First-principles data

DFT-PBEsol predicts that tetragonal palladium titanium telluride Pd2TiTe2 (space group #115) has a formation energy per atom of -0.54 eV per atom.
r2SCAN+rVV10 predicts that AgBeF3 (space group Cmc21) has a formation energy per atom of -2.56 eV per atom.
DFT-r2SCAN gives Rb2Cd2TeO6 (space group C2/m) a formation energy per atom of -1.46 eV per atom.
DFT-r2SCAN predicts that tetragonal LaRh2B2C (space group #139) has a formation energy per atom of -0.67 eV per atom.
DFT-r2SCAN gives orthorhombic lithium iron oxide Li3Fe2O5 (space group #71) a formation energy per atom of -1.86 eV per atom.
DFT-PBEsol predicts that tetragonal titanium niobium silicide Ti2NbSi (space group #82) has a formation energy per atom of -0.54 eV per atom.
r2SCAN+rVV10 predicts that triclinic barium beryllium chloride BaBe2Cl6 (space group #2) has a formation energy per atom of -2.12 eV per atom.
DFT-r2SCAN predicts that rhombohedral titanium diboride (space group #166) has a formation energy per atom of -0.72 eV per atom. In experiments on TiB2 (P6/mmm), the formation enthalpy is -72 kcal/mol (298 K).
DFT-r2SCAN predicts that Sc6Ru7Al16 (space group Fm-3m) has a formation energy per atom of -0.71 eV per atom.
DFT-r2SCAN gives monoclinic BiGa(PO4)2 (space group #5) a formation energy per atom of -2.14 eV per atom.
DFT-PBE gives Zr3Ga (space group Pnma) a formation energy per atom of -0.26 eV per atom.
DFT-r2SCAN predicts that hexagonal copper tantalum sulfide CuTaS2 (space group #194) has a formation energy per atom of -0.86 eV per atom.
r2SCAN+rVV10 gives Y4N2S3 (space group P-3m1) a formation energy per atom of -2.03 eV per atom.
DFT-PBE predicts that CrB-type zirconium monosilicide has a formation energy per atom of -0.95 eV per atom. When ZrSi (phase not stated) is measured, the formation enthalpy is -35.4 kcal/mol (298 K).
DFT-r2SCAN gives tetragonal BaB2S4 (space group #125) a formation energy per atom of -1.12 eV per atom.
DFT-HSE06 predicts that rhombohedral zinc cyanamide (space group #160) has a formation energy per atom of -0.02 eV per atom.
DFT-r2SCAN gives tetragonal RbCd2As2H (space group #107) a formation energy per atom of -0.30 eV per atom.
DFT-r2SCAN gives Rb3Co2H9 (space group P-3m1) a formation energy per atom of -0.13 eV per atom.
r2SCAN+rVV10 gives monoclinic platinum hydride Pt2H (space group #8) (spin polarization neglected) a formation energy per atom of 0.05 eV per atom.
DFT-r2SCAN predicts that hexagonal W2SiP (space group #187) has a formation energy per atom of -0.26 eV per atom.
r2SCAN+rVV10 gives tetragonal lithium iodide LiI2 (space group #136) a formation energy per atom of -0.77 eV per atom.
DFT-r2SCAN gives NdPdTl (space group P-62m) a formation energy per atom of -0.72 eV per atom.
DFT-HSE06 gives tetragonal barium lanthanum tin oxide BaLa2Sn3O10 (space group #123) a formation energy per atom of -2.34 eV per atom.
DFT-r2SCAN predicts that tetragonal barium strontium nickel phosphide BaSrNi4P4 (space group #123) has a formation energy per atom of -0.88 eV per atom.
DFT-HSE06 gives tetragonal beryllium palladium sulfide Be2PdS3 (space group #115) a formation energy per atom of -0.98 eV per atom.
DFT-r2SCAN predicts that hexagonal Y3Cu2AuIn3 intermetallic (space group #189) has a formation energy per atom of -0.59 eV per atom.
r2SCAN+D4 predicts that monoclinic NbSe2Br2 (space group #12) has a formation energy per atom of -0.91 eV per atom.
DFT-r2SCAN gives KSc2AsS2 (space group P-3m1) a formation energy per atom of -1.88 eV per atom.
DFT-r2SCAN predicts that tetragonal LiHfSiAs (space group #129) has a formation energy per atom of -0.81 eV per atom.
r2SCAN+rVV10 gives rhombohedral Mg4As2Te (space group #166) a formation energy per atom of -0.83 eV per atom.
r2SCAN+rVV10 predicts that orthorhombic Zr2I3Br (space group #31) has a formation energy per atom of -1.15 eV per atom.
DFT-r2SCAN gives cubic ZrIn3 intermetallic (space group #221) a formation energy per atom of -0.28 eV per atom.